crystal & system & theory & remark & Hf 4f7/2 binding energy (referenced to the vacuum level of the adsorbate-free surface, calibrated to one measured line) [eV] \\
\hline
OH/NH-terminated β-Si3N4(0001) with 6.0 OH nm⁻² and 6.0 NH nm⁻² & Hf atom (in Cl3Hf; bonded to 3 Cl, and to O of the surface) of the adsorbed product of the step O-H* + HfCl4 → O-HfCl3* + HCl, surface concentration Γ = 0.67 nm⁻² & r2SCAN ΔSCF on r2SCAN+rVV10 geometries & its lab check passed, but had no case like this; the surface is metastable, as it has a lower form; its calibration, in a metal, may not carry over; the product may have lower forms; less sure, as electrons probably drifted into a level that the hole pulls down; less sure for a transition metal in a compound & 23.40 \\
hydroxylated monoclinic HfO2(001), with 7.6 bridging OH per nm² & Hf atom (in C8H25HfN4; bonded to 4 N, and to 2 O of the surface) of reacted Hf(NMe2)4 (turned into C8H25HfN4 (with H from the slab, on Hf and O)), coverage 0.95 per nm² & r2SCAN ΔSCF on r2SCAN+rVV10 geometries & its lab check passed, but had no case like this; its calibration, in a metal, may not carry over; other products may be lower; less sure for a transition metal in a compound & 21.10 \\
(101) surface of α-cristobalite SiO2 with a single-silanol density of 4.9 nm⁻² & Hf atom (in Cl2HfO; bonded to O and 2 Cl, and to 2 O of the surface) of the adsorbed product of the step O-HfCl3* + O → O-HfOCl2* + Cl (earlier: HfCl4 binds at O-H and loses Cl as HCl), surface concentration Γ = 0.61 nm⁻² & r2SCAN ΔSCF on r2SCAN+rVV10 geometries & its lab check passed, but had no case like this; its calibration, in a metal, may not carry over; the product may have lower forms; less sure, as electrons probably drifted into a level that the hole pulls down; less sure for a transition metal in a compound & 23.09 \\
F-terminated amorphous Al2O3 (7.2 F nm⁻²) & Hf atom (in Cl3Hf; bonded to 3 Cl, and to 2 F and O of the surface) of reacted HfCl4 (split into Cl3Hf (on F and O) and Cl (on Al)), surface concentration Γ = 0.90 nm⁻² & r2SCAN ΔSCF on r2SCAN+rVV10 geometries & its lab check passed, but had no case like this; one small patch, and a learned potential made the glass; the surface is metastable, as it has a lower form; its calibration, in a metal, may not carry over; other products may be lower; less sure for a transition metal in a compound & 23.99 \\